Computed values

Calculations on a surface Hf atom (bonded to 6 O, and to O of the adsorbate; 1.8 Å below the adsorbate-free surface's top heavy atom) beside intact adsorbed iPrOH on hydroxylated monoclinic HfO2(-111) surface (2.3 terminal OH/nm², 2.3 bridging OH/nm²) (θ = 0.76 nm⁻²) with HSE06 ΔSCF on r²SCAN+rVV10 geometries (remark: its lab check passed, but had no case like this; less sure for a transition metal in a compound) yield a ΔBE(Hf 4f7/2) vs. the substrate peak of 0.18 eV.